Calculated properties

B3PW91 predicts that AgCuBaO₂ [#15] (remark: doubtful: it includes the strain energy of another functional's geometry) has a ΔH_mix relative to BaCu₂O₂ (I41/amd) and BaAg₂O₂ (I41/amd) of -8.579 meV per atom.